Calculated properties

| formula | space group | case | theory | remark | result |
|---|---|---|---|---|---|
| TlMnSbI6 | P312 | (11-20) surface, 7.5 Å film | hybrid DFT (HSE06) | - | E_vac − E_VBM 6.78 eV |
| Ca3Pt2Ge3 | P21/m | neutral Pt interstitial, 32-atom cell, from the pure elements | DFT (LDA) | doubtful: it includes the strain energy of another functional's geometry | E_f 0.16 eV |